Computed values

| formula | system | functional | remark | result |
|---|---|---|---|---|
| (332)[1-10] symmetric tilt GB in C11b-structured WSi2 | - | PBEsol | not checked against measurements | work of separation 3.49 J m⁻² |
| bare Cu(111) | C atom (in C4H13AlN; bonded to 3 H and C) of reacted AlH3(NEtMe2) (split into C4H13AlN (on Cu) and H (on Cu)), coverage 1.14 per nm² | r²SCAN ΔSCF on r²SCAN+rVV10 geometries | not checked against measurements; other products may be lower | initial-state part of the C 1s shift (relative to C bonded to 3 H and C in gaseous AlH3(NEtMe2), after adding the adsorbate-free surface's work function) 1.13 eV |